When rhombohedral ordered Mg0.5Hg0.5Te (R3m) is calculated with r²SCAN, the formation energy per atom is -0.62 eV per atom.
When tetragonal Ge2Hf2Zr (P4/mbm) is calculated with r²SCAN, the formation energy per atom is -0.79 eV per atom.
When Mg2SnSe4 (Pnma) is calculated with r2SCANh, the formation energy per atom is -1.05 eV per atom.
When tetragonal AcO4V (I41/amd) is calculated with r2SCAN+U, the formation energy per atom is -3.22 eV per atom.
When Heusler Cu2HfAl (Fm-3m) is calculated with r²SCAN, the formation energy per atom is -0.36 eV per atom.
When Sm3GaO6 (Cmc21) is calculated with r2SCAN+rVV10, the formation energy per atom is -3.43 eV per atom.
We ran HSE06+D3 on cubic BeHg3Te4 (P-43m) and found that its formation energy per atom is -0.23 eV per atom.
We ran r2SCAN+D4 on monoclinic SbScSe3 (P21/m) and found that its formation energy per atom is -1.11 eV per atom.
When Sr16BiCo7Nb8O48 (P-1) is calculated with r2SCAN+U, the formation energy per atom is -2.79 eV per atom.
We ran r²SCAN on NdHfIr (P4/nmm) and found that its formation energy per atom is -0.77 eV per atom.
When Mg15ZnGa8P8N32 (P1) is calculated with r2SCANh, the formation energy per atom is -0.97 eV per atom.
When In2AlP3 (I-4m2) is calculated with r2SCAN+rVV10, the formation energy per atom is -0.46 eV per atom.
When orthorhombic BaCu12Sc12Se36Sr11 (Imm2) is calculated with r²SCAN, the formation energy per atom is -1.70 eV per atom.
When orthorhombic AlO5Ti2 (Cmcm) is calculated with r2SCAN+U, the formation energy per atom is -3.25 eV per atom.
When orthorhombic AlCuS4Sn (Imma) is calculated with r2SCAN+rVV10, the formation energy per atom is -0.79 eV per atom.
When monoclinic Ba2In3Li (Cm) is calculated with r2SCAN+rVV10, the formation energy per atom is -0.53 eV per atom.